Within SevenNet-0 (machine-learned potential), the InNiSbZn(11-20) surface (space group P3m1, No. 156) (film 8.5 angstroms in thickness) is found to have a surface energy of 0.54 J/m2. Within rVV10, ordered InSe0.5S0.5 (space group R3m, No. 160) is found to have a mean electron effective mass of 0.08 m_e. Within MACE-MPA-0 (machine-learned potential), the (010) surface of TiSi2 (space group Immm) (5.1 Å film) is found to have a surface energy of 1.79 J/m2. the Ge2HfPt(100) surface (space group Pmn2_1, No. 31) (film 5.7 angstroms in thickness) was studied in r2SCAN meta-GGA, where its work function equals 4.44 eV. Within rev-vdW-DF2, BaTiS2O (space group P4/mmm) (remark: doubtful: it includes the strain energy of another functional's geometry) is found to have an energy of mixing from BaTiO3 and BaTiS3 in the Pm-3m structure of 48.33 meV/atom. Within MACE-MPA-0 (machine-learned potential), a neutral vacant Nb site in N3Nb2Ta (space group P-6m2, No. 187) (24-atom cell, chemical potentials of the pure elements) is found to have a formation energy of 2.51 eV. Within PBE0@PBE, the Ge2N4Si(010) surface (space group P2_1/m, No. 11) (film 7.6 angstroms in thickness) is found to have a calculated band gap of 2.93 eV. Within GGA-PBEsol, substitutional B on the Si site in ordered Ge1.5Si1.5N4 (space group R3, No. 146) (site fraction 1/6) (remark: doubtful) is found to have a net spin moment of the cell of 0.000 μB and a largest spin moment on one atom of 0.000 μB. Within r2SCAN meta-GGA, the (110) surface of InGa2P3 (space group Cmc21) (7.7 Å film) is found to have a mean distance to the nearest neighbour of 2.357 Å, a distance between the film's outermost nuclei of 7.364 Å and a shortest distance between two atoms of 2.291 Å. Within vdW-DF-cx, a neutral vacant Br site in Br6IrRu (space group P-31m, No. 162) (24-atom cell, chemical potentials of the pure elements) (remark: doubtful: it includes the strain energy of another functional's geometry) is found to have a formation energy of 3.12 eV. Within GGA-PBEsol, the (11-20) surface of wurtzite InN (space group P63mc) (3.5 Å film) is found to have an ionization energy of 5.54 eV. Within GGA-PBE, a neutral vacant Sc site (site 1 of 3) in O6Sc3Y (space group R3, No. 146) (periodic cell with 40 atoms) is found to have a mean outward shift of the defect site's first shell of neighbours of 0.284 Å and a largest shift of a host atom of 0.395 Å. Within PET-OMat-S+D3(BJ) (machine-learned potential), Ge2Pt3SiTi3 (space group I-4m2, No. 119) is found to have a shear modulus (Hill average) of 62.41 GPa, a Young's modulus (Hill average) of 166.3 GPa, an elastic constant C11 of 261.1 GPa, an elastic constant C12 of 96.06 GPa, an elastic constant C13 of 138.5 GPa and an elastic constant C33 of 219.9 GPa. Within SevenNet-l3i5 (machine-learned potential), the S(001) surface (space group Cmmm, No. 65) (film 10.3 angstroms in thickness) is found to have a surface energy of -0.29 J/m2. the AlAsGaN(11-20) surface (space group P3m1, No. 156) (film 7.1 angstroms in thickness) was studied in GGA-PBE, where its calculated smallest direct gap equals 0.604 eV. Within RPBE, substitutional Ti on the Zr site in ordered Hf0.5Zr0.5O2 (space group P-4m2, No. 115) (site fraction 1/4) (remark: doubtful: it includes the strain energy of another functional's geometry) is found to have a substitution energy of 1.41 eV. Within GW (G0W0@PBE), ordered Sn0.5Ge0.5Se0.5S0.25Te0.25 (space group Pm, No. 6) is found to have a calculated band gap of 0.70 eV. Experimentally, Si0.5Ge0.5 (alloy, amorphous) has an optical gap of 1.45 eV (film, hydrogenated a-Si,Ge:H, about 50 at.% Ge, glow discharge, Tauc plot). Within r2SCAN meta-GGA, the (100) surface of SiGe (space group Iba2) (10.2 Å film, hydrogen-capped) is found to have a calculated band gap of 0.43 eV. Sb substituting for Ta in TiTaO4 (space group Cmmm) (under -1% of biaxial strain in the (100) plane ({110} on the underlying tetragonal axes), 1 in 4) was studied in MACE-MPA-0 (machine-learned potential), where its substitution energy equals 4.41 eV. When undoped BN (hexagonal, P63/mmc) is measured, the band gap is 5.9 eV (direct). Within GGA-PBEsol, a neutral vacant B site in wurtzite BN (periodic cell with 48 atoms) is found to have a calculated widest gap near the Fermi level of 4.408 eV and a calculated gap between filled and empty levels of 0.385 eV. The (001) surface of rutile GeO2 (space group P42/mnm) (7.2 Å film) was studied in r2SCAN meta-GGA, where its ionization energy equals 7.39 eV. Within GGA-PBE, the NbO4Y(001) surface (space group P2/c, No. 13) (film 10.5 angstroms in thickness) (remark: doubtful: it includes the strain energy of another functional's geometry) is found to have a surface energy of 0.81 J/m2. Substitutional C on the H site in BaGa2H2 (space group P-3m1, No. 164) (site fraction 1/12) was studied in SevenNet-0 (machine-learned potential), where its substitution energy equals 3.53 eV. In experiments on Hf0.5Ti0.5O2 (orthorhombic, Pbcn), the optical gap is 3.42 eV (film, as deposited, indirect allowed transition, XPS Hf:Ti 0.48:0.52, optical absorption). the ordered Hf0.5Ti0.5O2(100) surface (space group Pmma, No. 51) (film 3.9 angstroms in thickness) was studied in r2SCAN meta-GGA, where its calculated band gap equals 3.17 eV. Substitutional C on the P site in Al2AsGa2N2P (space group P2, No. 3) (site fraction 1/4) was studied in r2SCAN meta-GGA, where its lattice constant a equals 5.000 Å, its lattice constant b equals 4.898 Å, its lattice constant c equals 4.924 Å, its mean distance from the doped site to its 4 nearest neighbours equals 1.975 Å and its change in volume per atom equals -3.272 %. A neutral In vacancy in InGaAl2Sb4 (space group Pm) (32-atom cell, from the pure elements) was studied in GGA-PBEsol, where its formation energy equals 2.06 eV. Substitutional Sb on the Sn site in cubic PSn (site fraction 1/16) was studied in AM05 (remark: doubtful: it includes the strain energy of another functional's geometry), where its substitution energy equals 0.22 eV. Within revPBE+D3(BJ), substitutional Zn on the Al site (next to 4 As) in ordered AlP0.5As0.5 (space group R3m, No. 160) (site fraction 1/16) (remark: doubtful: it includes the strain energy of another functional's geometry) is found to have a substitution energy of 1.48 eV. A (001) slab of HfNi (around 10 Å in thickness) was studied in GGA-PBE, where its lattice constant a equals 3.259 Å, its lattice constant b equals 9.820 Å, its mean distance to the nearest neighbour equals 2.592 Å and its height between the outermost atoms equals 8.055 Å. The (010) surface of Si2CGe (space group Cm) (6.8 Å film) was studied in PET-OMat-S (machine-learned potential), where its surface energy equals 1.08 J/m2. the cubic Sn3Y(111) surface (film 10.7 angstroms in thickness) was studied in DFT-LDA (remark: doubtful), where its density of states within about 0.2 eV of the Fermi level equals 0.456 states/eV per atom. the MnZn(110) surface (space group Pm-3m, No. 221) (film 6.2 angstroms in thickness) was studied in SevenNet-0 (machine-learned potential), where its surface energy equals 1.17 J/m2.